{"compound": "Co7RhNi2", "space_group": "P3m1", "method": "mBEEF", "remark": "doubtful: it includes the strain energy of another functional's geometry", "formation energy from the elements [eV per atom]": 0.01}
{"compound": "Cd4Se3Te", "space_group": "R3m", "method": "PET-MAD-S 1.6 (machine-learned potential)", "formation energy from the elements [eV per atom]": -0.71}
{"compound": "Mg2N", "space_group": "R-3m, #166", "method": "rev-vdW-DF2", "formation energy from the elements [eV per atom]": -0.52}
{"compound": "C8H9NTe", "space_group": "P-1, #2", "method": "rVV10", "formation energy from the elements [eV per atom]": -0.05}
{"compound": "LaPt2Pb2", "space_group": "P4/nmm", "method": "PBEsol", "formation energy from the elements [eV per atom]": -0.52}
{"compound": "ZnPbSi4N2", "space_group": "P-6m2", "method": "HSE06", "remark": "doubtful: it includes the strain energy of another functional's geometry", "formation energy from the elements [eV per atom]": 0.27}
{"compound": "Ta3W2", "space_group": "I4/mmm", "method": "rMS-RPBEl", "formation energy from the elements [eV per atom]": -0.08}
{"compound": "GeTiO4", "space_group": "C2", "method": "MACE-MPA-0 (machine-learned potential)", "formation energy from the elements [eV per atom]": -2.48}
{"compound": "RuCu4Ni4", "space_group": "I4/mmm, #139", "method": "r2SCAN", "formation energy from the elements [eV per atom]": 0.13}
{"compound": "Sc2InO", "space_group": "R-3m, #166", "method": "GAM", "formation energy from the elements [eV per atom]": -1.36}
{"compound": "InGa2Al3P6", "space_group": "P3m1", "method": "WC", "formation energy from the elements [eV per atom]": -0.45}
{"compound": "KScNb2O6", "space_group": "I-42m, #121", "method": "PBEsol", "formation energy from the elements [eV per atom]": -2.66}
{"compound": "BaSiF6", "space_group": "Fm-3m", "method": "HSE06", "formation energy from the elements [eV per atom]": -3.68, "expt.": "BaSiF6 (R-3m): formation enthalpy = -2894 kJ/mol (298 K)"}
{"compound": "LaY2ScP4", "space_group": "Imma, #74", "system": "ordered Imma structure with 46% unlike-atom pairs", "method": "r2SCAN", "formation energy from the elements [eV per atom]": -1.76}
{"compound": "Li4BaAs2", "space_group": "R-3m, #166", "method": "PBEsol", "formation energy from the elements [eV per atom]": -0.85}
{"compound": "Ni2GeSi", "space_group": "P4/nmm, #129", "method": "PBEsol", "formation energy from the elements [eV per atom]": -0.40}
{"compound": "UB12", "space_group": "Fm-3m, #225", "method": "SevenNet-0 (machine-learned potential)", "formation energy from the elements [eV per atom]": -0.30, "expt.": "formation enthalpy = -103.5 kcal/mol, or -0.3452 eV/atom (298 K)"}
{"compound": "SnGaCl5", "space_group": "Immm, #71", "method": "SevenNet-l3i5 (machine-learned potential)", "formation energy from the elements [eV per atom]": -0.97}
{"compound": "AgCu3Se2", "space_group": "C2/m, #12", "method": "r2SCAN", "formation energy from the elements [eV per atom]": -0.09}
{"compound": "GdCoGe3", "space_group": "I4mm, #107", "method": "HSE06", "formation energy from the elements [eV per atom]": -0.43}
{"compound": "Mg4Hf4Cu3AgAu4", "space_group": "P-43m, #215", "method": "HSE06", "remark": "doubtful: it includes the strain energy of another functional's geometry", "formation energy from the elements [eV per atom]": -0.36}
{"compound": "Y3Ni3Cd2N2", "space_group": "R-3m, #166", "method": "MS-B86bl", "remark": "doubtful: it includes the strain energy of another functional's geometry", "formation energy from the elements [eV per atom]": -0.30}
{"compound": "Ga3B4As4Sb3", "space_group": "R3m, #160", "method": "r2SCAN", "formation energy from the elements [eV per atom]": 0.19}
{"compound": "C6H9BF3NO", "space_group": "P2_1/c, #14", "method": "HSE06+D3(BJ)", "formation energy from the elements [eV per atom]": -0.79}